Simulation summary

1. wurtzite GaN, Mn<sub>Ga</sub>, net spin 4 μB at charge 0 and 5 μB at charge -1: HSE06 hybrid DFT (remark: such values missed their lab check) relaxation energy (charge 0, from the geometry of charge -1) 0.65 eV, Huang Rhys factor (charge 0, from the geometry of charge -1) 10, effective phonon energy (charge 0, along the 0/-1 configuration coordinate) 57 meV, relaxation energy (charge -1, from the geometry of charge 0) 0.72 eV, Huang Rhys factor (charge -1, from the geometry of charge 0) 12, effective phonon energy (charge -1, along the 0/-1 configuration coordinate) 55 meV
2. Ni/Si-terminated NiSi(111) with H at the transition state for inward diffusion, axes b < a < c, the most weakly bound atom of an adsorbed layer of 10.4 H atoms/nm² (8 per cell), with the others left on the surface, between its most stable site up to 2.15 Å deep and that 2.15 to 4.3 Å deep: rev-vdW-DF2 largest displacement of a host atom (in the cell, from all its H atoms together) 0.50 Å, strain energy of the host lattice (in the cell, from all its H atoms together) 1.11 eV
3. a-InGaZnO (In:Ga:Zn = 1:3:2), Ga atom (bonded to 4 O; 3.58 Å from the defect) at interstitial H (charge -1; as H on metal; nearest metals In at 1.8 Å, Zn at 2.2 Å, Zn at 2.9 Å, Zn at 2.9 Å and Ga at 3.1 Å): LAK on r2SCAN geometries (remark: such values missed their lab check; a learned potential made the glass; usually not the lowest form at this charge; includes a lasting rearrangement of the glass) quadrupole coupling C_Q of ⁷¹Ga 22.0 MHz
4. gaseous BiH2I: PBE0-D3(BJ) Bi-H distance (centre to ligand) 1.789 Å, Bi-I distance (centre to ligand) 2.806 Å, intrinsic atomic orbital charge on the central Bi 0.45 e, Bader charge on the central Bi 0.93 e
5. H atom transfer from adsorbed CHOH to the Al-terminated Al<sub>3</sub>Ti(110) surface, leaving COH*: optB88-vdW//rev-vdW-DF2 (remark: the same calculation in rev-vdW-DF2 missed its lab check) activation barrier from the adsorbed reactant 0.55 eV
6. amorphous Si3N4, one He atom, at one cell's lowest site, centred 2.7 Å from the nearest atom of the undisturbed glass, closest contact He to N 2.71 Å, at rest: r2SCAN+rVV10 (remark: a learned potential made the glass) harmonic wavenumber of the guest with the glass held still (highest mode) 310 cm-1, harmonic wavenumber of the guest with the glass held still (2nd highest mode) 250 cm-1, harmonic wavenumber of the guest with the glass held still (3rd highest mode) 130 cm-1
7. substitutional Pt on the Ti site in amorphous Ti<sub>42</sub>C<sub>17</sub>N<sub>41</sub>, mean over sites: r2SCAN meta-GGA (remark: a learned potential made the glass) Bader charge of Pt 0.28 e, Bader volume of Pt 16.9 Å³, magnetic moment of Pt 0.0 μB, distance from Pt to its nearest atom 2.02 Å
8. gaseous ScCp2(OiPr): PBE0-D3(BJ) shortest Sc-C distance (centre to ligand) 2.472 Å, longest Sc-C distance (centre to ligand) 2.501 Å, Sc-O distance (centre to ligand) 1.888 Å, intrinsic atomic orbital charge on the central Sc 1.34 e, Bader charge on the central Sc 1.90 e
9. otherwise bare β2(2×4)-reconstructed GaAs(001) surface, reaction C2H5* → H* + C2H4(g) (β-hydride elimination; the group's β H atom goes to a surface As atom that is bonded to its site) at a threefold atom at the trench's edge and the dimer atom that it bears (Ga-C2H5 and bare As), 2.55 nm² cell: RPBE//r2SCAN+rVV10 (remark: not checked against measurements) activation barrier 1.51 eV, reverse barrier (from the adsorbed products) 0.35 eV, overall barrier (largest rise from any state to a later one, desorption included) 1.51 eV
10. O_i in a-In-Ga-Zn-O (In:Ga:Zn = 5:1:6), at a site where it rests at charge 0 as a peroxide ion, with O bonded to Zn at 1.97 Å, Zn at 1.99 Å, and O bonded to In at 2.15 Å, In at 2.24 Å: r2SCAN meta-GGA (remark: a learned potential made the glass; not checked against measurements, and a related check on crystals missed; a single hole may be bound too weakly; one site in one model) transition level below conduction band (0/-1) 0.03 eV, transition level below conduction band (-1/-2) 0.55 eV, transition level above valence band (0/-1) 1.08 eV, transition level above valence band (-1/-2) 0.56 eV
11. one V atom on a perfect, vacancy-free 1T-ZrS<sub>2</sub> ML sheet (freestanding): r2SCAN+rVV10 (remark: not checked against measurements; assumes that the spin changes freely) barrier to pass through the sheet from where it lands 2.59 eV
12. gas-phase ion-pair formation e⁻ + C6F14 → n-C4F9⁺ + C2F5⁻ + e⁻, parent molecule: perfluorohexane: r2SCAN-D4//ωB97X-D3(BJ) (remark: not checked against measurements) thermochemical threshold energy at 0 K 10.64 eV